When a surface Mo atom (bonded to 10 Mo, and to O and Mo of the adsorbate; level with the adsorbate-free surface's top heavy atom; one of 2 alike) beside reacted MoO2Cl2 (split into ClMo (on Mo), 2 × O (on Mo) and Cl (on Mo)) on bare Mo(110) (coverage 0.89 per nm²) is calculated with RPBE ΔSCF on r2SCAN+rVV10 geometries (remark: its lab check passed, but had no case like this; other products may be lower), the core-level Mo 3d5/2 binding energy (from the Fermi level, calibrated to one measured line) is 227.65 eV and the core-level Mo 3d5/2 binding-energy shift (relative to the substrate's own line) is -0.25 eV.